DFT results

C3 Sr2 (Fdd2, orthorhombic), (100) surface, top layer SrC, then C by DFT (r2SCAN) -> surface energy γ 1.08 J/m²